DFT results

At the HSE06 ΔSCF on r2SCAN+rVV10 geometries level, a surface Al atom (bonded to F and 3 O, and to 2 F of the adsorbate; 3.4 Å below the adsorbate-free surface's top heavy atom) beside intact adsorbed SiF4 on F-terminated amorphous Al2O3 (7.2 F nm⁻²) (coverage 0.90 per nm²) (remark: its lab check passed, but had no case like this; one small patch, and a learned potential made the glass; the surface is metastable, as it has a lower form; at best metastable, as a reacted form is lower; a bond of the surface opens) shows a core-level Al 2p3/2 binding-energy shift (relative to the substrate's own line) of 0.62 eV. According to PBEsol ΔSCF on r2SCAN+rVV10 geometries, a surface Al atom (bonded to 6 Ni and 2 Al, and to F and N of the adsorbate; 0.3 Å above the adsorbate-free surface's top heavy atom) beside reacted NF3 (split into N (on Al and Ni) and 3 × F (on Al)) on NiAl(110) (clean surface) (coverage 1.08 per nm²) (remark: its lab check passed, but had no case like this; other products may be lower) has a core-level Al 2p3/2 binding-energy shift (relative to the substrate's own line) of 0.63 eV.